Calculated properties

* Pca2_1 HfO$_{2}$ (010) slab in vacuum (6 cation layers), polar axis c, with 4 H2O taken up on each face per 26 Å² cell: HSE06 on r2SCAN+rVV10 geometries (remark: the same calculation in r2SCAN+rVV10 missed its lab check) surface formation energy (mean of both faces, relative to the crystal and free H2O at 0 K) -0.68 J/m², reaction energy per H$_{2}$O taken up by the bare film (negative if exothermic) -1.070 eV
* Pca2_1 ZrO$_{2}$ (001) slab in vacuum (6 cation layers), polar axis c, at -3% biaxial strain, with 1 × (OH⁻ added on the positive face and H⁺ added on the negative face) per 25 Å² cell: r2SCAN on r2SCAN+rVV10 geometries (remark: not checked against measurements) surface formation energy (mean of both faces, relative to the equally strained crystal and free H2O at 0 K) 1.22 J/m², energy relative to the bulk monoclinic (P21/c) phase without strain and free H2O at 0 K 475.5 meV per cation, excess energy of the equally strained parent bulk over the zero-strain bulk monoclinic polymorph (P21/c) 156.0 meV per cation
* cubic silver (Ag) [No. 225], (7 7 -1) facet, unreconstructed, vicinal to (110): LDA on rescaled PBEsol geometries (remark: not checked against measurements) surface formation energy 1.35 J/m²
* substrate-free Hf$_{0.5}$Zr$_{0.5}$O$_{2}$ film 5 cation layers thick, cut parallel to the (-111) plane of the monoclinic P21/c crystal, Hf and Zr in alternate planes, with 1 HCl taken up on each face per 44 Å² cell: r2SCAN on r2SCAN+rVV10 geometries (remark: not checked against measurements) surface formation energy (mean of both faces, relative to the crystal and free HCl at 0 K) 0.48 J/m², energy with respect to the bulk monoclinic (P21/c) phase and isolated HCl at 0 K 131.8 meV per cation, reaction energy per HCl taken up by the bare film (negative if exothermic) -1.965 eV
* unsupported (10-10) nanosheet of 8 cation layers taken from the wurtzite polymorph of ZnO (P6_3mc), bare: PBEsol on r2SCAN+rVV10 geometries (remark: not checked against measurements) surface formation energy (mean of both faces) 1.00 J/m², energy relative to bulk wurtzite (P63mc) 130.8 meV per cation, magnitude of the vacuum potential step across the slab 0.00 eV
* cubic copper (Cu) [No. 225], (331) face, unreconstructed, vicinal to (111): r2SCAN+rVV10 on rescaled PBEsol geometries (remark: not checked against measurements) surface formation energy 2.07 J/m²; vs experiment: Cu (Fm-3m): mean surface energy 1.725 J/m²
* unsupported (100) nanosheet of 4 cation layers taken from cubic rock-salt AlN (Fm-3m), bare: one-shot HSE06 on r2SCAN+rVV10 orbitals and geometries (remark: not checked against measurements) surface formation energy (mean of both faces) 1.49 J/m², energy relative to bulk wurtzite (P63mc) 691.7 meV per cation, energy of the crystal that it was cut from relative to the bulk wurtzite (P63mc) phase 314.4 meV per cation
* unsupported (110) nanosheet of 7 cation layers taken from cubic rock-salt GaN (Fm-3m), bare: LDA on r2SCAN+rVV10 geometries (remark: not checked against measurements; unsure, as the film's gap is nearly or fully closed in r2SCAN+rVV10; it may have no barrier to the lower form; only metastable) surface formation energy (mean of both faces) 2.14 J/m², energy relative to bulk wurtzite (P63mc) 1352.9 meV per cation, magnitude of the vacuum potential step across the slab 0.01 eV